{"formula": "YAlO3", "sg": "No. 167", "xc": "TASK", "calculated energy gap [eV]": 6.53}